Calculated properties

monoclinic HfO₂ (P2₁/c, monoclinic), Si–W complex (Si_Hf–W_Hf), spin-polarized, total moment 1 μB at charge state +3 and 0 μB at charge state +2 by HSE06 (remark: the same atoms are lower as another defect; such values missed their lab check) -> 1D effective phonon energy ħΩ, charge +3, +3/+2 CCD 26 meV, structural relaxation energy of the q = +2 state from the atomic positions of the q = +3 state 1.50 eV, Huang–Rhys factor S for relaxation in charge state +2 from the geometry of charge state +3 43, 1D effective phonon energy ħΩ, charge +2, +3/+2 CCD 30 meV, spectral width of the emission at T = 0 K (e⁻ capture, initial q = +3) 0.60 eV